Relaxed structures from a DFT study of these cases:
- a 2-atom Fe cluster on β-Si3N4(10-10) with 4.5 NH2 and 4.5 NH per nm²
- a single Fe adatom on β-Si3N4(10-10) with 4.5 NH2 and 4.5 NH per nm²
- a 3-atom Fe cluster on β-Si3N4(10-10) with 4.5 NH2 and 4.5 NH per nm²
- a 4-atom Fe cluster on β-Si3N4(10-10) with 4.5 NH2 and 4.5 NH per nm²
- a 5-atom Fe cluster on β-Si3N4(10-10) with 4.5 NH2 and 4.5 NH per nm²
- a 6-atom Fe cluster on β-Si3N4(10-10) with 4.5 NH2 and 4.5 NH per nm²

They can include metastable forms and reference structures, such as a clean host or a free molecule. Learned potentials proposed many of the starting structures, and made any amorphous part.

A slab (FeH30N54Si36, net moment 4 μB), relaxed in r2SCAN+rVV10 with the first 48 atoms held:
121
Lattice="11.5584 0 0 -1.5723 11.451 0 0 0 27.6" pbc="T T F"
H 10.956 0.417 2
H 8.768 2.326 2
H 6.58 4.234 2
H 4.391 6.142 2
H 2.203 8.051 2
H 0.014 9.96 2
H 4.838 0.961 3.159
H 2.649 2.87 3.159
H 0.461 4.778 3.159
H 9.831 6.686 3.159
H 7.642 8.595 3.159
H 5.454 10.504 3.159
Si 10.872 0.317 3.477
Si 8.683 2.225 3.477
Si 6.495 4.134 3.477
Si 4.306 6.042 3.477
Si 2.118 7.951 3.477
Si -0.071 9.859 3.477
N 5.232 0.477 3.956
N 9.247 0.663 3.975
N 3.044 2.386 3.956
N 7.058 2.571 3.975
N 0.855 4.294 3.956
N 4.87 4.48 3.975
N 10.225 6.203 3.956
N 2.681 6.388 3.975
N 8.037 8.111 3.956
N 0.493 8.297 3.975
N 5.848 10.02 3.956
N 9.863 10.205 3.975
N 0.355 1.511 4.179
N 9.725 3.42 4.179
N 7.536 5.328 4.179
N 5.348 7.237 4.179
N 3.159 9.145 4.179
N 0.971 11.054 4.179
Si 1.998 1.186 4.629
Si -0.19 3.095 4.629
Si 9.18 5.004 4.629
Si 6.991 6.912 4.629
Si 4.803 8.82 4.629
Si 2.614 10.729 4.629
Si 6.138 1.516 4.997
Si 3.95 3.425 4.997
Si 1.761 5.333 4.997
Si -0.427 7.242 4.997
Si 8.943 9.15 4.997
Si 6.754 11.059 4.997
N 7.25 0.595 5.945
N 5.063 2.505 5.948
N 2.874 4.412 5.946
N 0.686 6.325 5.941
N 10.062 8.241 5.95
N 7.874 10.145 5.95
N 2.109 1.265 6.354
N -0.07 3.187 6.354
N 9.305 5.097 6.358
N 7.112 7.002 6.359
N 4.925 8.912 6.357
N 2.734 10.816 6.356
Si 3.252 0.368 7.304
Si 1.057 2.275 7.301
Si 10.422 4.176 7.308
Si 8.236 6.087 7.312
Si 6.047 7.997 7.313
Si 3.863 9.906 7.311
Si 7.379 0.74 7.67
Si 5.194 2.648 7.676
Si 3.007 4.539 7.671
Si 0.812 6.449 7.662
Si 10.189 8.368 7.677
Si 7.999 10.28 7.678
N 9.018 0.408 8.141
N 6.833 2.322 8.134
N 2.446 6.117 8.129
N 0.272 8.026 8.147
N 4.643 4.229 8.155
N 9.646 9.95 8.17
N 4.146 1.445 8.279
N 1.951 3.345 8.296
N -0.233 5.248 8.308
N 9.152 7.155 8.301
N 6.97 9.061 8.29
N 4.771 10.979 8.28
N 0.153 1.244 8.364
N 9.531 3.146 8.376
N 7.345 5.055 8.381
N 5.145 6.971 8.388
N 2.969 8.871 8.39
N 0.784 10.781 8.376
Si 10.081 1.572 8.844
Si 3.503 7.283 8.833
Si 1.326 9.208 8.837
Si -0.843 11.143 8.823
Si 7.901 3.476 8.852
Si 5.716 5.393 8.861
H 0.14 4.781 9.125
H 2.153 2.987 9.229
H 9.48 6.723 9.155
H 7.183 8.717 9.215
H 4.058 1.336 9.284
H 4.818 10.775 9.267
N 3.325 6.976 10.52
N 10.033 1.308 10.553
N 7.842 3.195 10.555
N 5.693 5.148 10.57
N 1.079 9.102 10.552
N -0.853 11.122 10.594
H 9.106 1.49 10.928
H 6.931 3.409 10.949
H 2.554 6.422 10.852
H 1.172 8.173 10.936
H -0.488 10.223 10.924
H 9.756 11.307 10.933
H 4.809 5.403 10.992
H 10.696 1.877 11.076
H 8.546 3.685 11.093
H 6.435 5.625 11.067
H 1.65 9.733 11.107
H 3.685 7.591 11.232
Fe 1.943 1.14 11.391

A slab (FeH30N54Si36, net moment 4 μB), relaxed in r2SCAN+rVV10 with the first 48 atoms held:
121
Lattice="11.5584 0 0 -1.5723 11.451 0 0 0 27.6" pbc="T T F"
H 10.956 0.417 2
H 8.768 2.326 2
H 6.58 4.234 2
H 4.391 6.142 2
H 2.203 8.051 2
H 0.014 9.96 2
H 4.838 0.961 3.159
H 2.649 2.87 3.159
H 0.461 4.778 3.159
H 9.831 6.686 3.159
H 7.642 8.595 3.159
H 5.454 10.504 3.159
Si 10.872 0.317 3.477
Si 8.683 2.225 3.477
Si 6.495 4.134 3.477
Si 4.306 6.042 3.477
Si 2.118 7.951 3.477
Si -0.071 9.859 3.477
N 5.232 0.477 3.956
N 9.247 0.663 3.975
N 3.044 2.386 3.956
N 7.058 2.571 3.975
N 0.855 4.294 3.956
N 4.87 4.48 3.975
N 10.225 6.203 3.956
N 2.681 6.388 3.975
N 8.037 8.111 3.956
N 0.493 8.297 3.975
N 5.848 10.02 3.956
N 9.863 10.205 3.975
N 0.355 1.511 4.179
N 9.725 3.42 4.179
N 7.536 5.328 4.179
N 5.348 7.237 4.179
N 3.159 9.145 4.179
N 0.971 11.054 4.179
Si 1.998 1.186 4.629
Si -0.19 3.095 4.629
Si 9.18 5.004 4.629
Si 6.991 6.912 4.629
Si 4.803 8.82 4.629
Si 2.614 10.729 4.629
Si 6.138 1.516 4.997
Si 3.95 3.425 4.997
Si 1.761 5.333 4.997
Si -0.427 7.242 4.997
Si 8.943 9.15 4.997
Si 6.754 11.059 4.997
N 7.251 0.6 5.944
N 5.06 2.502 5.939
N 2.87 4.413 5.942
N 0.688 6.328 5.948
N 10.06 8.237 5.946
N 7.868 10.143 5.945
N 2.122 1.27 6.357
N -0.072 3.173 6.357
N 9.307 5.088 6.359
N 7.12 6.998 6.359
N 4.931 8.903 6.361
N 2.742 10.814 6.359
Si 3.249 0.361 7.309
Si 1.055 2.26 7.312
Si 10.422 4.164 7.312
Si 8.235 6.074 7.313
Si 6.056 7.987 7.312
Si 3.87 9.907 7.308
Si 7.379 0.739 7.67
Si 5.194 2.644 7.662
Si 3.006 4.538 7.664
Si 0.805 6.451 7.673
Si 10.179 8.368 7.672
Si 7.994 10.28 7.67
N 9.014 0.405 8.142
N 6.829 2.316 8.135
N 4.647 4.225 8.107
N 2.448 6.122 8.147
N 9.63 9.946 8.143
N 0.259 8.031 8.156
N 4.16 1.431 8.287
N 1.954 3.343 8.286
N -0.238 5.247 8.307
N 9.138 7.157 8.304
N 6.956 9.064 8.309
N 4.775 10.97 8.306
N 0.164 1.227 8.383
N 9.533 3.135 8.387
N 7.347 5.046 8.384
N 5.164 6.951 8.387
N 2.973 8.863 8.377
N 0.783 10.773 8.377
Si 3.533 7.287 8.797
Si 1.335 9.199 8.836
Si 10.091 1.558 8.857
Si 7.899 3.469 8.855
Si 5.711 5.358 8.882
Si -0.851 11.102 8.852
H 9.489 6.716 9.145
H 7.339 8.605 9.126
H 5.157 10.515 9.125
H 4.404 1.079 9.201
H 0.087 4.829 9.169
H 2.109 3.082 9.252
N 10.035 1.295 10.564
N 7.821 3.201 10.562
N 5.521 5.094 10.553
N 3.407 7.092 10.575
N 1.306 8.957 10.561
N -0.905 10.829 10.559
H 6.897 3.418 10.927
H 2.513 7.532 10.855
H 0.368 9.111 10.926
H 9.735 11.049 10.934
H 9.128 1.541 10.95
H 4.15 7.616 11.034
H 1.91 9.613 11.048
H 10.746 1.798 11.082
H 8.5 3.729 11.098
Fe 3.685 5.106 11.091
H 6.197 5.562 11.149
H -0.226 11.372 11.08
H 2.597 3.937 11.417

A slab (FeH30N54Si36, net moment 4 μB), relaxed in PBEsol with the first 48 atoms held:
121
Lattice="11.5584 0 0 -1.5723 11.451 0 0 0 27.6" pbc="T T F"
H 10.956 0.417 2
H 8.768 2.326 2
H 6.58 4.234 2
H 4.391 6.142 2
H 2.203 8.051 2
H 0.014 9.96 2
H 4.838 0.961 3.159
H 2.649 2.87 3.159
H 0.461 4.778 3.159
H 9.831 6.686 3.159
H 7.642 8.595 3.159
H 5.454 10.504 3.159
Si 10.872 0.317 3.477
Si 8.683 2.225 3.477
Si 6.495 4.134 3.477
Si 4.306 6.042 3.477
Si 2.118 7.951 3.477
Si -0.071 9.859 3.477
N 5.232 0.477 3.956
N 9.247 0.663 3.975
N 3.044 2.386 3.956
N 7.058 2.571 3.975
N 0.855 4.294 3.956
N 4.87 4.48 3.975
N 10.225 6.203 3.956
N 2.681 6.388 3.975
N 8.037 8.111 3.956
N 0.493 8.297 3.975
N 5.848 10.02 3.956
N 9.863 10.205 3.975
N 0.355 1.511 4.179
N 9.725 3.42 4.179
N 7.536 5.328 4.179
N 5.348 7.237 4.179
N 3.159 9.145 4.179
N 0.971 11.054 4.179
Si 1.998 1.186 4.629
Si -0.19 3.095 4.629
Si 9.18 5.004 4.629
Si 6.991 6.912 4.629
Si 4.803 8.82 4.629
Si 2.614 10.729 4.629
Si 6.138 1.516 4.997
Si 3.95 3.425 4.997
Si 1.761 5.333 4.997
Si -0.427 7.242 4.997
Si 8.943 9.15 4.997
Si 6.754 11.059 4.997
N 0.691 6.331 5.947
N 7.252 0.599 5.953
N 5.063 2.505 5.957
N 2.875 4.413 5.955
N 10.067 8.246 5.956
N 7.876 10.149 5.956
N 2.114 1.268 6.358
N -0.063 3.193 6.359
N 9.31 5.102 6.363
N 7.116 7.003 6.366
N 4.929 8.91 6.364
N 2.743 10.818 6.362
Si 3.26 0.374 7.314
Si 1.064 2.28 7.31
Si 10.429 4.184 7.318
Si 8.243 6.094 7.324
Si 6.053 8.002 7.327
Si 3.87 9.909 7.325
Si 7.385 0.744 7.683
Si 5.2 2.653 7.69
Si 3.011 4.539 7.686
Si 0.815 6.453 7.673
Si 10.193 8.372 7.688
Si 8.003 10.284 7.689
N 6.841 2.328 8.15
N 2.45 6.119 8.148
N 9.024 0.413 8.16
N 4.649 4.234 8.174
N 0.277 8.031 8.165
N 9.65 9.955 8.182
N 4.147 1.451 8.301
N 1.942 3.353 8.329
N -0.23 5.252 8.343
N 9.165 7.151 8.336
N 6.983 9.055 8.321
N 4.783 10.976 8.304
N 0.157 1.249 8.377
N 9.54 3.151 8.393
N 7.354 5.061 8.4
N 5.153 6.976 8.413
N 2.977 8.876 8.417
N 0.791 10.786 8.393
Si -0.837 11.149 8.844
Si 10.088 1.577 8.871
Si 7.909 3.481 8.877
Si 5.725 5.396 8.889
Si 3.508 7.285 8.861
Si 1.331 9.213 8.866
H 0.255 4.703 9.062
H 9.622 6.625 9.087
H 7.327 8.611 9.174
H 4.049 1.333 9.317
H 2.175 2.948 9.252
H 4.933 10.686 9.268
N 10.048 1.326 10.59
N 7.848 3.204 10.589
N 5.697 5.148 10.605
N 3.327 6.962 10.555
N 1.069 9.131 10.589
N -0.865 11.128 10.621
H 2.533 6.409 10.868
H -0.492 10.212 10.948
H 9.727 11.348 10.944
H 9.118 1.573 10.961
H 6.921 3.458 10.961
H 4.794 5.438 10.999
H 1.202 8.203 10.991
H 10.75 1.892 11.09
H 8.551 3.732 11.113
H 6.432 5.665 11.093
H 1.623 9.809 11.129
Fe 1.938 1.136 11.329
H 3.663 7.599 11.274

A slab (FeH30N54Si36, net moment 4 μB), relaxed in rev-vdW-DF2 with the first 48 atoms held:
121
Lattice="11.5584 0 0 -1.5723 11.451 0 0 0 27.6" pbc="T T F"
H 10.956 0.417 2
H 8.768 2.326 2
H 6.58 4.234 2
H 4.391 6.142 2
H 2.203 8.051 2
H 0.014 9.96 2
H 4.838 0.961 3.159
H 2.649 2.87 3.159
H 0.461 4.778 3.159
H 9.831 6.686 3.159
H 7.642 8.595 3.159
H 5.454 10.504 3.159
Si 10.872 0.317 3.477
Si 8.683 2.225 3.477
Si 6.495 4.134 3.477
Si 4.306 6.042 3.477
Si 2.118 7.951 3.477
Si -0.071 9.859 3.477
N 5.232 0.477 3.956
N 9.247 0.663 3.975
N 3.044 2.386 3.956
N 7.058 2.571 3.975
N 0.855 4.294 3.956
N 4.87 4.48 3.975
N 10.225 6.203 3.956
N 2.681 6.388 3.975
N 8.037 8.111 3.956
N 0.493 8.297 3.975
N 5.848 10.02 3.956
N 9.863 10.205 3.975
N 0.355 1.511 4.179
N 9.725 3.42 4.179
N 7.536 5.328 4.179
N 5.348 7.237 4.179
N 3.159 9.145 4.179
N 0.971 11.054 4.179
Si 1.998 1.186 4.629
Si -0.19 3.095 4.629
Si 9.18 5.004 4.629
Si 6.991 6.912 4.629
Si 4.803 8.82 4.629
Si 2.614 10.729 4.629
Si 6.138 1.516 4.997
Si 3.95 3.425 4.997
Si 1.761 5.333 4.997
Si -0.427 7.242 4.997
Si 8.943 9.15 4.997
Si 6.754 11.059 4.997
N 7.251 0.596 5.956
N 5.064 2.506 5.959
N 2.875 4.413 5.957
N 0.687 6.327 5.952
N 10.064 8.243 5.961
N 7.875 10.146 5.96
N 2.109 1.266 6.364
N -0.07 3.189 6.364
N 9.304 5.098 6.368
N 7.112 7.002 6.37
N 4.925 8.912 6.368
N 2.735 10.816 6.366
Si 3.261 0.379 7.324
Si 1.065 2.285 7.321
Si 10.429 4.187 7.329
Si 8.243 6.097 7.333
Si 6.055 8.007 7.335
Si 3.871 9.915 7.332
Si 7.392 0.754 7.687
Si 5.207 2.663 7.693
Si 3.02 4.553 7.689
Si 0.825 6.463 7.679
Si 10.202 8.383 7.695
Si 8.014 10.295 7.695
N 2.464 6.136 8.148
N 9.036 0.429 8.158
N 6.852 2.342 8.152
N 4.661 4.249 8.176
N 0.29 8.046 8.166
N 9.664 9.97 8.191
N 4.156 1.459 8.306
N 1.96 3.359 8.325
N -0.224 5.263 8.336
N 9.162 7.169 8.328
N 6.981 9.075 8.316
N 4.782 10.992 8.307
N 0.17 1.267 8.415
N 9.55 3.169 8.432
N 7.364 5.078 8.437
N 5.164 6.994 8.444
N 2.988 8.893 8.445
N 0.803 10.802 8.427
Si 10.093 1.587 8.894
Si 7.913 3.49 8.903
Si 5.729 5.408 8.914
Si 3.516 7.298 8.883
Si 1.339 9.223 8.887
Si -0.829 11.16 8.875
H 0.142 4.795 9.166
H 9.483 6.739 9.196
H 4.054 1.355 9.32
H 2.149 3.005 9.272
H 7.181 8.737 9.256
H 4.815 10.794 9.305
N 10.023 1.302 10.61
N 7.829 3.184 10.612
N 5.684 5.139 10.629
N 3.317 6.963 10.574
N 1.071 9.099 10.608
N -0.851 11.135 10.657
H 2.529 6.402 10.886
H 9.079 1.484 10.969
H 6.9 3.401 10.989
H 4.781 5.391 11.036
H 1.154 8.157 10.985
H -0.49 10.225 10.988
H 9.746 11.327 10.988
H 10.678 1.882 11.149
H 6.416 5.632 11.145
H 8.524 3.686 11.17
H 1.644 9.727 11.181
H 3.664 7.581 11.303
Fe 1.95 1.159 11.46

A slab (Fe2H30N54Si36, net moment 6 μB), relaxed in r2SCAN+rVV10 with the first 48 atoms held:
122
Lattice="11.5584 0 0 -1.5723 11.451 0 0 0 27.6" pbc="T T F"
H 10.956 0.417 2
H 8.768 2.326 2
H 6.58 4.234 2
H 4.391 6.142 2
H 2.203 8.051 2
H 0.014 9.96 2
H 4.838 0.961 3.159
H 2.649 2.87 3.159
H 0.461 4.778 3.159
H 9.831 6.686 3.159
H 7.642 8.595 3.159
H 5.454 10.504 3.159
Si 10.872 0.317 3.477
Si 8.683 2.225 3.477
Si 6.495 4.134 3.477
Si 4.306 6.042 3.477
Si 2.118 7.951 3.477
Si -0.071 9.859 3.477
N 5.232 0.477 3.956
N 9.247 0.663 3.975
N 3.044 2.386 3.956
N 7.058 2.571 3.975
N 0.855 4.294 3.956
N 4.87 4.48 3.975
N 10.225 6.203 3.956
N 2.681 6.388 3.975
N 8.037 8.111 3.956
N 0.493 8.297 3.975
N 5.848 10.02 3.956
N 9.863 10.205 3.975
N 0.355 1.511 4.179
N 9.725 3.42 4.179
N 7.536 5.328 4.179
N 5.348 7.237 4.179
N 3.159 9.145 4.179
N 0.971 11.054 4.179
Si 1.998 1.186 4.629
Si -0.19 3.095 4.629
Si 9.18 5.004 4.629
Si 6.991 6.912 4.629
Si 4.803 8.82 4.629
Si 2.614 10.729 4.629
Si 6.138 1.516 4.997
Si 3.95 3.425 4.997
Si 1.761 5.333 4.997
Si -0.427 7.242 4.997
Si 8.943 9.15 4.997
Si 6.754 11.059 4.997
N 7.253 0.599 5.949
N 2.877 4.413 5.946
N 0.684 6.324 5.949
N 7.873 10.144 5.943
N 5.068 2.504 5.955
N 10.062 8.242 5.95
N -0.085 3.177 6.35
N 2.104 1.261 6.351
N 9.302 5.097 6.357
N 7.111 7.005 6.358
N 4.925 8.916 6.358
N 2.733 10.822 6.358
Si 3.248 0.37 7.309
Si 1.057 2.277 7.292
Si 10.426 4.182 7.306
Si 8.232 6.088 7.307
Si 6.042 7.996 7.315
Si 3.86 9.906 7.313
Si 7.377 0.74 7.674
Si 5.187 2.645 7.687
Si 2.998 4.538 7.676
Si 0.808 6.442 7.676
Si 10.182 8.363 7.676
Si 7.994 10.271 7.665
N 9.022 0.4 8.128
N 2.444 6.122 8.14
N 6.832 2.315 8.173
N 4.637 4.226 8.154
N 0.259 8.025 8.163
N 9.633 9.945 8.166
N 4.146 1.436 8.293
N 1.953 3.337 8.27
N -0.241 5.246 8.313
N 9.141 7.155 8.311
N 6.972 9.055 8.296
N 4.779 10.973 8.277
N 0.147 1.236 8.354
N 9.525 3.149 8.371
N 7.337 5.058 8.37
N 5.147 6.969 8.39
N 2.969 8.876 8.396
N 0.779 10.778 8.38
Si 10.074 1.584 8.804
Si 3.507 7.282 8.848
Si 1.328 9.2 8.842
Si -0.847 11.13 8.822
Si 7.898 3.492 8.855
Si 5.708 5.387 8.859
H 9.524 6.681 9.119
H 0.034 4.837 9.204
H 7.289 8.63 9.156
H 3.861 1.499 9.264
H 1.881 3.178 9.285
H 4.74 10.836 9.275
N 3.379 6.964 10.532
N 10.038 1.431 10.56
N 7.919 3.305 10.578
N 5.68 5.111 10.562
N 1.147 9.068 10.565
N -0.895 11.091 10.589
H 9.771 0.497 10.857
H 9.295 2.04 10.917
H 2.532 6.558 10.902
H 0.767 8.194 10.9
H -0.092 10.538 10.906
H 7.001 3.438 10.989
H 8.553 3.955 11.034
H 4.771 5.297 10.969
H 9.854 10.611 10.972
Fe 0.535 1.712 11.09
H 6.377 5.625 11.087
H 1.962 9.295 11.117
H 3.86 7.518 11.224
Fe 1.565 3.372 11.859

A slab (Fe2H30N54Si36, net moment 6 μB), relaxed in r2SCAN+rVV10 with the first 48 atoms held:
122
Lattice="11.5584 0 0 -1.5723 11.451 0 0 0 27.6" pbc="T T F"
H 10.956 0.417 2
H 8.768 2.326 2
H 6.58 4.234 2
H 4.391 6.142 2
H 2.203 8.051 2
H 0.014 9.96 2
H 4.838 0.961 3.159
H 2.649 2.87 3.159
H 0.461 4.778 3.159
H 9.831 6.686 3.159
H 7.642 8.595 3.159
H 5.454 10.504 3.159
Si 10.872 0.317 3.477
Si 8.683 2.225 3.477
Si 6.495 4.134 3.477
Si 4.306 6.042 3.477
Si 2.118 7.951 3.477
Si -0.071 9.859 3.477
N 5.232 0.477 3.956
N 9.247 0.663 3.975
N 3.044 2.386 3.956
N 7.058 2.571 3.975
N 0.855 4.294 3.956
N 4.87 4.48 3.975
N 10.225 6.203 3.956
N 2.681 6.388 3.975
N 8.037 8.111 3.956
N 0.493 8.297 3.975
N 5.848 10.02 3.956
N 9.863 10.205 3.975
N 0.355 1.511 4.179
N 9.725 3.42 4.179
N 7.536 5.328 4.179
N 5.348 7.237 4.179
N 3.159 9.145 4.179
N 0.971 11.054 4.179
Si 1.998 1.186 4.629
Si -0.19 3.095 4.629
Si 9.18 5.004 4.629
Si 6.991 6.912 4.629
Si 4.803 8.82 4.629
Si 2.614 10.729 4.629
Si 6.138 1.516 4.997
Si 3.95 3.425 4.997
Si 1.761 5.333 4.997
Si -0.427 7.242 4.997
Si 8.943 9.15 4.997
Si 6.754 11.059 4.997
N 7.251 0.595 5.947
N 0.683 6.323 5.946
N 10.055 8.226 5.94
N 7.869 10.142 5.932
N 5.071 2.513 5.959
N 2.882 4.418 5.954
N 2.102 1.268 6.358
N -0.076 3.176 6.359
N 9.301 5.087 6.354
N 7.116 7.013 6.357
N 4.928 8.937 6.355
N 2.718 10.818 6.356
Si 3.226 0.357 7.315
Si 1.045 2.263 7.319
Si 10.423 4.171 7.313
Si 8.239 6.08 7.297
Si 6.026 7.998 7.292
Si 3.843 9.906 7.31
Si 8.003 10.284 7.647
Si 7.383 0.732 7.671
Si 5.199 2.643 7.693
Si 3.008 4.553 7.686
Si 0.811 6.464 7.673
Si 10.204 8.371 7.656
N 9.025 0.393 8.118
N 2.439 6.129 8.143
N 0.269 8.051 8.143
N 9.635 9.946 8.092
N 6.843 2.3 8.173
N 4.649 4.218 8.203
N 4.157 1.422 8.286
N 1.958 3.341 8.289
N -0.246 5.265 8.285
N 5.11 6.951 8.304
N 9.128 7.179 8.279
N 7.01 9.016 8.338
N 4.802 10.945 8.278
N 0.154 1.244 8.417
N 9.53 3.144 8.391
N 7.336 5.054 8.353
N 2.952 8.879 8.372
N 0.758 10.796 8.404
H 7.715 8.33 8.682
Si 5.721 5.434 8.844
Si 3.502 7.3 8.844
Si 10.06 1.565 8.858
Si 7.89 3.497 8.86
Si 1.329 9.217 8.877
Si -0.887 11.099 8.856
H 2.095 3.06 9.249
H -0.102 4.984 9.245
H 4.204 1.205 9.271
H 9.236 6.918 9.253
H 4.732 10.825 9.282
Fe 6.554 9.138 10.406
N 9.745 1.37 10.54
N 3.448 7.025 10.542
N -1.078 10.732 10.523
N 7.684 3.462 10.577
N 5.738 5.49 10.606
N 1.3 8.968 10.578
H 9.616 10.284 10.811
H 9.57 0.422 10.857
H 4.778 5.628 10.941
H 2.516 7.149 10.923
H 8.023 2.587 10.967
H 8.183 4.213 11.044
H 6.137 4.623 10.975
H 0.438 9.294 11.002
H 4.096 7.627 11.061
H 2.09 9.345 11.085
H 10.333 1.847 11.209
H -0.744 11.361 11.238
Fe 6.647 7.223 11.366

A slab (Fe2H30N54Si36, net moment 6 μB), relaxed in r2SCAN+rVV10 with the first 48 atoms held:
122
Lattice="11.5584 0 0 -1.5723 11.451 0 0 0 27.6" pbc="T T F"
H 10.956 0.417 2
H 8.768 2.326 2
H 6.58 4.234 2
H 4.391 6.142 2
H 2.203 8.051 2
H 0.014 9.96 2
H 4.838 0.961 3.159
H 2.649 2.87 3.159
H 0.461 4.778 3.159
H 9.831 6.686 3.159
H 7.642 8.595 3.159
H 5.454 10.504 3.159
Si 10.872 0.317 3.477
Si 8.683 2.225 3.477
Si 6.495 4.134 3.477
Si 4.306 6.042 3.477
Si 2.118 7.951 3.477
Si -0.071 9.859 3.477
N 5.232 0.477 3.956
N 9.247 0.663 3.975
N 3.044 2.386 3.956
N 7.058 2.571 3.975
N 0.855 4.294 3.956
N 4.87 4.48 3.975
N 10.225 6.203 3.956
N 2.681 6.388 3.975
N 8.037 8.111 3.956
N 0.493 8.297 3.975
N 5.848 10.02 3.956
N 9.863 10.205 3.975
N 0.355 1.511 4.179
N 9.725 3.42 4.179
N 7.536 5.328 4.179
N 5.348 7.237 4.179
N 3.159 9.145 4.179
N 0.971 11.054 4.179
Si 1.998 1.186 4.629
Si -0.19 3.095 4.629
Si 9.18 5.004 4.629
Si 6.991 6.912 4.629
Si 4.803 8.82 4.629
Si 2.614 10.729 4.629
Si 6.138 1.516 4.997
Si 3.95 3.425 4.997
Si 1.761 5.333 4.997
Si -0.427 7.242 4.997
Si 8.943 9.15 4.997
Si 6.754 11.059 4.997
N 7.259 0.601 5.946
N 5.06 2.508 5.945
N 2.876 4.419 5.947
N 0.687 6.328 5.946
N 10.056 8.23 5.94
N 7.868 10.134 5.941
N 2.127 1.277 6.359
N -0.069 3.182 6.364
N 9.303 5.09 6.362
N 7.12 7.012 6.36
N 4.912 8.901 6.353
N 2.726 10.811 6.356
Si 3.253 0.363 7.313
Si 1.068 2.273 7.31
Si 10.436 4.192 7.316
Si 8.242 6.096 7.313
Si 6.05 8.005 7.313
Si 3.862 9.904 7.31
Si 7.385 0.733 7.674
Si 5.192 2.65 7.667
Si 3.008 4.565 7.673
Si 0.823 6.473 7.671
Si 10.192 8.369 7.659
Si 7.998 10.276 7.662
N 9.046 0.415 8.13
N 6.839 2.329 8.113
N 4.647 4.233 8.146
N 2.457 6.145 8.143
N 0.269 8.053 8.141
N 9.643 9.948 8.112
N 4.15 1.446 8.302
N 1.963 3.353 8.305
N -0.211 5.256 8.307
N 9.169 7.155 8.284
N 6.958 9.081 8.279
N 4.766 10.985 8.271
N 0.179 1.235 8.386
N 9.543 3.163 8.413
N 7.353 5.065 8.396
N 5.159 6.974 8.384
N 2.97 8.882 8.394
N 0.785 10.791 8.399
Si 10.099 1.583 8.828
Si 7.894 3.48 8.827
Si -0.859 11.1 8.825
Si 5.714 5.401 8.853
Si 3.53 7.303 8.864
Si 1.34 9.208 8.855
H 0.159 4.806 9.134
H 4.414 1.083 9.21
H 2.299 2.926 9.158
H 9.388 6.811 9.207
H 6.774 9.095 9.275
H 4.823 10.845 9.282
N -1.098 10.876 10.526
N 9.98 1.457 10.586
N 7.738 3.216 10.569
N 5.667 5.143 10.566
N 3.486 7.027 10.568
N 1.287 8.928 10.56
H 9.927 10.083 10.848
H 10.599 0.704 10.899
H 6.826 3.599 10.853
H 4.736 5.32 10.937
H 10.311 2.307 11.035
H 2.576 7.254 10.956
H 0.379 8.968 10.996
Fe 7.946 1.171 11.093
H 8.428 3.741 11.103
H 6.301 5.753 11.073
H 4.178 7.564 11.081
H 1.948 9.46 11.115
H -0.394 11.15 11.194
Fe 5.364 10.959 11.902
